## Ta2W3Sn (Cmmm)
r²SCAN results
volume: 17.2 Å³/atom

## hexagonal Nb6FeBi2 (P-62m, hexagonal)
r2SCAN+rVV10 results
volume: 19.0 Å³/atom

## tetragonal CaIrFeGe2 (I-4m2, tetragonal)
PET-OMat-S (machine-learned potential) results
volume: 17.6 Å³/atom

## NiAs-type scandium monotelluride (P63/mmc, hexagonal), -1.6% uniaxial strain along [11-20]
r²SCAN results
volume: 25.6 Å³/atom

## rhombohedral Ni2VTaO6 (R3, rhombohedral)
HSE results
volume: 10.4 Å³/atom

## trigonal KAgPtF6 (P312, trigonal)
r²SCAN results
volume: 17.5 Å³/atom

## trigonal In5Ga2AlN8 (P3m1, trigonal)
GGA-PBEsol results
volume: 13.7 Å³/atom

## hexagonal Ti4CdSiC2 (P-6m2, hexagonal)
PET-OMAD-S (machine-learned potential) results
volume: 13.5 Å³/atom

## trigonal In7GaP5As3 (P3m1, trigonal)
r²SCAN results
volume: 26.0 Å³/atom

## hexagonal CaPt6B2 (P6/mmm, hexagonal), at 3 GPa
GGA-PBEsol results
volume: 15.9 Å³/atom

## IrGe4 (P3121), +1% uniaxial strain along [11-20]
GGA-PBEsol results
volume: 17.4 Å³/atom

## tetragonal Nb4Fe2NiPtSn4 (I-4, tetragonal)
r²SCAN results
volume: 18.3 Å³/atom

## KTlAu2I4 (I222), -3.6% biaxial strain in the (010) plane
HSE results
volume: 40.2 Å³/atom

## orthorhombic MnCo4Al2In (Pmmm, orthorhombic)
r²SCAN results
remark: doubtful
volume: 12.5 Å³/atom

## Ca2Pt2Al (Immm)
PET-OMat-S (machine-learned potential) results
volume: 21.7 Å³/atom

## monoclinic TiSnSe2Te2 (P2/m, monoclinic)
r2SCAN+D3(BJ) results
volume: 27.5 Å³/atom